formula; symmetry; system; theory; remark; smallest-magnitude principal value of the ¹¹⁵In hyperfine tensor [MHz]; ¹¹⁵In A-tensor principal component (middle in magnitude) [MHz]; A(¹¹⁵In) principal value (largest in magnitude) [MHz]
bixbyite In2O3; Ia-3; interstitial O next to interstitial O, charge +1, spin 1/2, about C1 symmetry, nucleus: In with 6 O at 2.13 to 2.24 Å, 4.89 Å from the atom with the most spin; HSE06 hybrid DFT; the isotropic part lacks core polarization; -2.84; -4.29; -4.42